Computed values

With r2SCAN, we obtain for double perovskite NbLuCa₂O₆ an electron polaron mass of 2.4 m_e.